DFT results

ωB97X-D3(BJ) gives the gas-phase protolysis W(OH)F5 + H2O → W(OH)2F4 + HF a W-O bond length in the first product (bond formed by the reaction) of 1.84 Å, a Mayer bond order of the new W-O bond in the first product of 1.26, a net atomic charge of W in the first product by Hirshfeld partitioning of 0.93 e, a r(H–F) for the bond formed in the second product of 0.93 Å and a Mayer bond order between the newly bonded H and F atoms in the second product of 0.97.
B3LYP-D4/C-PCM gives the first activated complex in the rupture of the W-O bond of the WO3 model cluster WO2(OH)-OWO2OH by the F⁻ anion in aqueous medium (1 further explicit water, etchant at 1 mol/L, a path on which the metal first binds the new group; at this point: W-F forms and H transfer) a distance between the central W and the leaving O of 1.839 Å, an imaginary frequency (absolute value) of 59 cm-1, a W···F distance for the bond being formed of 3.030 Å and an angle between the forming bond and the leaving-group bond of 76 deg.
ωB97X-D3(BJ) predicts that the gas-phase conversion of W(CH3)5(OH) to W(CH3)4(OH)2 via protonolysis by H2O with release of CH4 has a W-O bond length in the first product (bond formed by the reaction) of 1.88 Å, a Mayer bond order of the new W-O bond in the first product of 1.15, a net atomic charge of W in the first product by Hirshfeld partitioning of 0.70 e, a r(H–C) for the bond formed in the second product of 1.10 Å and a Mayer bond order between the newly bonded H and C atoms in the second product of 1.00.